Simulation summary

With r2SCAN+U+rVV10, we obtain for LuWO4 (P2/c) a ρ_calc of 10.04 g/cm³ and a decomposition energy (negative if stable) of 8 meV atom⁻¹.
Calculations on Al3VO6 (P2) with DFT-r2SCAN yield a ρ_calc of 4.24 g/cm³, a decomposition energy (negative if stable) of 42 meV atom⁻¹ and an atomization energy per atom of 6.35 eV per atom.
With r2SCAN+rVV10, we obtain for Na3AlTe3 (P2_1/c) a ρ_calc of 3.72 g/cm³, a decomposition energy (negative if stable) of -20 meV atom⁻¹ and an atomization energy per atom of 3.05 eV per atom.
With r2SCAN+U, we obtain for Ga2Mo3O12 (P2_1/c) a ρ_calc of 3.87 g/cm³ and a decomposition energy (negative if stable) of -2 meV atom⁻¹.
With DFT-r2SCAN, we obtain for ordered Sn0.5Ge0.5F3 (R-3) a ρ_calc of 4.11 g/cm³ and an atomization energy per atom of 4.00 eV per atom.
Calculations on Ti2InSn (I4/mmm) with DFT-r2SCAN yield a ρ_calc of 7.08 g/cm³, a decomposition energy (negative if stable) of 77 meV atom⁻¹, an atomization energy per atom of 4.02 eV per atom and a density of states at the Fermi energy of 0.50 per eV per atom.
With DFT-r2SCAN, we obtain for Li31Zr16N31 (P3m1) a ρ_calc of 4.33 g/cm³, a decomposition energy (negative if stable) of 23 meV atom⁻¹ and an atomization energy per atom of 4.99 eV per atom.
With DFT-r2SCAN, we obtain for La2Pt2O7 (Fd-3m) a ρ_calc of 8.85 g/cm³ and an atomization energy per atom of 5.66 eV per atom.
Calculations on Pb3Hf2O10 (Pbcn) with DFT-r2SCAN yield a ρ_calc of 9.63 g/cm³, a decomposition energy (negative if stable) of 19 meV atom⁻¹ and an atomization energy per atom of 5.39 eV per atom.
Calculations on MgZr (P4/nmm) with DFT-r2SCAN yield a ρ_calc of 4.17 g/cm³, an atomization energy per atom of 3.72 eV per atom and a density of states at the Fermi energy of 0.591 per eV per atom.
Calculations on AgCuWS4 (I222) with DFT-r2SCAN yield a ρ_calc of 4.81 g/cm³, a decomposition energy (negative if stable) of 29 meV atom⁻¹ and an atomization energy per atom of 4.27 eV per atom.
With DFT-r2SCAN, we obtain for hexagonal Laves phase ZrAl2 a ρ_calc of 4.57 g/cm³, a decomposition energy (negative if stable) of -55 meV atom⁻¹, an atomization energy per atom of 4.90 eV per atom and a density of states at the Fermi energy of 0.30 per eV per atom. Experimentally, it has a density of 4.56 g/cm³ (C14, MgZn2 type Laves phase, calculated from X-ray cell).